DFT results

Calculations on Al2Ba3Zn9 (Immm) with r²SCAN yield a hyperbolic spectral bandwidth Δ(ħω) of 0.00 eV and an interband ε_2 averaged over 800–2500 nm of 47.
With r²SCAN, we obtain for Ga3Sn (I4/mmm) a number of electrons in occupied 5p states per Sn atom of 2.2 and a centre of gravity of the occupied Sn 5p states with respect to the Fermi energy of -3.83 eV.
Calculations on O6OsSr2Zn double perovskite with r²SCAN yield a calculated energy gap E_g in the insulating spin channel of 2.15 eV.
With r²SCAN, we obtain for La3Rh3Sn (Cmcm) a Fermi-level DOS projected onto La 5d orbitals (per eV per La atom) of 0.82, a Fermi-level DOS projected onto La 4f orbitals (per eV per La atom) of 0.087, a Fermi-level DOS projected onto Rh 4d orbitals (per eV per Rh atom) of 0.52, a Fermi-level DOS projected onto Sn 5s orbitals (per eV per Sn atom) of 0.029 and a Fermi-level DOS projected onto Sn 5p orbitals (per eV per Sn atom) of 0.72.
With r²SCAN, we obtain for Cu2MgPdSc4 (R-3m) a plasma frequency ω_p of 3.80 eV, an RMS Fermi velocity of 3.85 ×10⁵ m/s, a ρ_0λ product of 13.9 ×10⁻¹⁶ Ω m², a minimum unscreened plasma frequency of 3.25 eV, a max. plasma freq. of 4.05 eV and a ρ_0λ along the best axis of 12.4 ×10⁻¹⁶ Ω m².
Calculations on Al2IrPt (P4/mmm) with r²SCAN yield a log-log slope of magnetic moment versus volume of 4.22 and a bulk modulus −V(∂P/∂V) of 223 GPa.
Calculations on solongoite (B3Ca2ClH4O8) with r²SCAN yield a calculated energy gap of 6.36 eV.
With r2SCAN+U, we obtain for MgCoF4 (I41md) a shear modulus of 43.0 GPa, a Young's modulus of elasticity of 114 GPa, a Poisson's ratio ν of 0.33, a mass density of 3.91 g/cm^3, a bulk modulus −V(∂P/∂V) of 109 GPa and an A^U of 2.4.